First-principles data

* CsMgAsO4 (space group R-3): hybrid DFT (HSE06) calculated electronic band gap 5.63 eV
* Rb3La3NpO8 (space group R-3m): hybrid DFT (HSE06) calculated electronic band gap 3.13 eV